Computed values

## AlCoHf₄ [No. 97]
hybrid DFT (HSE06) results
lowest ω_opt(Γ) (< 0 if imaginary): -83.61 cm^-1

## MgAg2SnSe4 [P-42m]
DFT (r2SCAN) results
lowest ω_opt(Γ) (< 0 if imaginary): 13.09 cm^-1

## ZrTiPd [P4/nmm]
optPBE-vdW results
lowest ω_opt(Γ) (< 0 if imaginary): 83.72 cm^-1

## ordered In₀.₆Al₀.₄P [No. 119]
DFT-PBEsol results
lowest ω_opt(Γ) (< 0 if imaginary): 55.49 cm^-1

## ordered In₀.₅Al₀.₅S [No. 15]
MACE-MPA-0 (machine-learned potential) results
lowest ω_opt(Γ) (< 0 if imaginary): 34.98 cm^-1

## Ti4N5 [I4/m]
DFT (r2SCAN) results
lowest ω_opt(Γ) (< 0 if imaginary): 89.08 cm^-1

## VW2 [C2/m]
hybrid DFT (HSE06) results
lowest ω_opt(Γ) (< 0 if imaginary): 156.2 cm^-1

## Al₄In₃P₇ [No. 160]
hybrid DFT (HSE06) results
lowest ω_opt(Γ) (< 0 if imaginary): 39.53 cm^-1

## LuTaN2O [Fmm2]
DFT-PBEsol results
lowest ω_opt(Γ) (< 0 if imaginary): -140.7 cm^-1
average high-frequency dielectric constant: 9.271
zero-frequency electronic refractive index (directional average): 3.045

## Cu₃AgNi [No. 44], -3% (001) biaxial strain
EAM (force field) results
lowest ω_opt(Γ) (< 0 if imaginary): 85.16 cm^-1

## Zn₄CdS₃Te₂ [No. 160], +1.5% equibiaxial strain in (112̄0), other strain components zero
DFT (r2SCAN) results
lowest ω_opt(Γ) (< 0 if imaginary): 29.88 cm^-1

## SnAu₄In₃ [No. 229]
DFT-PBEsol results
lowest ω_opt(Γ) (< 0 if imaginary): -31.35 cm^-1

## CClN [No. 59], under an applied pressure of 1.5 GPa
r2SCAN+D3(BJ) results
lowest ω_opt(Γ) (< 0 if imaginary): 84.62 cm^-1

## CrTi2SiC4 [P3m1]
DFT (r2SCAN) results
lowest ω_opt(Γ) (< 0 if imaginary): 102.4 cm^-1

## Zn₂CoZr₃ [No. 123]
DFT-PBEsol results
remark: not the ground state; doubtful
lowest ω_opt(Γ) (< 0 if imaginary): 69.24 cm^-1

## GaPSe₄ [No. 112]
r2SCAN+D3(BJ) results
lowest ω_opt(Γ) (< 0 if imaginary): 46.00 cm^-1

## diyttrium dioxide sulfide [No. 15], keeping the Bi₂O₂S lattice
DFT (r2SCAN) results
lowest ω_opt(Γ) (< 0 if imaginary): -26.86 cm^-1
average high-frequency dielectric constant: 4.841
zero-frequency electronic refractive index (directional average): 2.200
expt.: unstrained Y2O2S (P-3m1): refractive index = 2.15

## TiCs₂Se₃ [No. 63], +1% (010) biaxial strain
hybrid DFT (HSE06) results
lowest ω_opt(Γ) (< 0 if imaginary): 31.26 cm^-1

## tau-MnAl [P4/mmm], +0.5% uniaxial strain along [100]
HISS results
remark: doubtful
lowest ω_opt(Γ) (< 0 if imaginary): 220.2 cm^-1

## CuAuSrSi₂ [No. 119]
PET-OMAD-S (machine-learned potential) results
lowest ω_opt(Γ) (< 0 if imaginary): 68.99 cm^-1

## Cu2Ag3 [Immm]
DFT (r2SCAN) results
lowest ω_opt(Γ) (< 0 if imaginary): 68.35 cm^-1

## ZnHgMg₂Se₄ [No. 160]
PET-MAD-S 1.6 (machine-learned potential) results
lowest ω_opt(Γ) (< 0 if imaginary): 23.69 cm^-1
Tr(κ_L)/3 at room temperature: 2.316 W m-1 K-1
lattice thermal conductivity perpendicular to the c axis at room temperature: 3.112 W m-1 K-1
c-axis component of the lattice thermal conductivity tensor at room temperature: 0.724 W m-1 K-1
isotropic average of the lattice thermal conductivity tensor at room temperature in the absence of isotopic disorder: 2.387 W m-1 K-1

## Ag₃Zr₂ [No. 129]
MACE-MPA-0 (machine-learned potential) results
lowest ω_opt(Γ) (< 0 if imaginary): 51.79 cm^-1

## AuNa₂F [No. 166]
hybrid DFT (HSE06) results
lowest ω_opt(Γ) (< 0 if imaginary): 54.46 cm^-1

## GeSi₅ [No. 44], under uniaxial strain of -2.25% in the [010] direction
DFT-PBEsol results
lowest ω_opt(Γ) (< 0 if imaginary): 109.1 cm^-1
Tr(κ_L)/3 at room temperature: 53.06 W m-1 K-1
isotropic average of the lattice thermal conductivity tensor at room temperature in the absence of isotopic disorder: 57.69 W m-1 K-1

## InRb₂KF₄ [No. 6]
DFT (r2SCAN) results
lowest ω_opt(Γ) (< 0 if imaginary): -145.6 cm^-1
average high-frequency dielectric constant: 2.546
zero-frequency electronic refractive index (directional average): 1.595

## CsRb2Ir3Se6 [Cm], on the lattice of CsRb2Ir3S6
DFT (r2SCAN) results
lowest ω_opt(Γ) (< 0 if imaginary): 72.59 cm^-1

## CaAg2Ge2 [I4/mmm], -2% uniaxial strain along [110]
DFT (r2SCAN) results
lowest ω_opt(Γ) (< 0 if imaginary): 63.96 cm^-1

## lithium aluminum disulfide [No. 164]
PET-MAD-S 1.6 (machine-learned potential) results
lowest ω_opt(Γ) (< 0 if imaginary): 177.2 cm^-1
Tr(κ_L)/3 at room temperature: 5.383 W m-1 K-1
lattice thermal conductivity perpendicular to the c axis at room temperature: 6.795 W m-1 K-1
c-axis component of the lattice thermal conductivity tensor at room temperature: 2.559 W m-1 K-1
isotropic average of the lattice thermal conductivity tensor at room temperature in the absence of isotopic disorder: 5.459 W m-1 K-1

## CdNi₆Ta [No. 123]
MACE-MPA-0 (machine-learned potential) results
lowest ω_opt(Γ) (< 0 if imaginary): 102.1 cm^-1

## ordered Mg₀.₈Zn₀.₂O [No. 12]
DFT-PBEsol results
lowest ω_opt(Γ) (< 0 if imaginary): 146.6 cm^-1
average high-frequency dielectric constant: 3.506
Tr(κ_L)/3 at room temperature: 15.15 W m-1 K-1
isotropic average of the lattice thermal conductivity tensor at room temperature in the absence of isotopic disorder: 15.71 W m-1 K-1
zero-frequency electronic refractive index (directional average): 1.873

## Ni₂Gd₂Si₅Ge [No. 38]
DFT (r2SCAN) results
lowest ω_opt(Γ) (< 0 if imaginary): 81.01 cm^-1